Calculated properties

## Ge2 Si1 (Cmc21)
HSE06 results
formation energy per atom: 0.02 eV per atom

## Cu2 In1 Pd8 (C2/m)
PBEsol results
DOS within ~0.4 eV of EF: 0.963 states/eV per atom
arithmetic mean of the Voigt and Reuss shear moduli: 55.90 GPa
polycrystalline Young's modulus (Hill): 152.4 GPa
polycrystalline Poisson's ratio ν (Hill average): 0.363
vL (polycrystal): 4.765 km s⁻¹
polycrystalline transverse sound velocity: 2.210 km s⁻¹

## Bi1 Br1 Mg1 S2, thin (100)-oriented layer, roughly 13 angstroms thick, using the ordered phase's crystallographic axes, outermost bismuth atoms replaced by lanthanum
GW (G₀W₀@PBEsol) results
calculated minimum direct band gap: 3.147 eV

## Mg2CuGaSe4 (I-42m), I substituting for Se, 1 in 20
r²SCAN results
total spin moment ms of the cell: 0.926 Bohr magnetons
largest local spin magnetic moment μ_spin: 0.238 Bohr magnetons

## Pb2Sn4S3Se3 (P-3m1), (10-10) surface, 3.6 Å film
HSE06 results
E_vac − E_CBM: 3.80 eV

## Sc3AgAu2Al3 (P31c)
r2SCAN+D3(BJ)-ATM results
calculated VBM–CBM gap: 0.00 eV

## Mo2 Ta2 W1 (Fmm2)
PET-MAD-S 1.6 (machine-learned potential) results
remark: without LO-TO splitting
highest-frequency Γ mode without LO–TO splitting: 196 cm^-1

## strontium indate (Fd-3m), H_O, 1/16 substitution
SCAN+rVV10 results
remark: doubtful: it includes the strain energy of another functional's geometry
ΔE_sub: 4.94 eV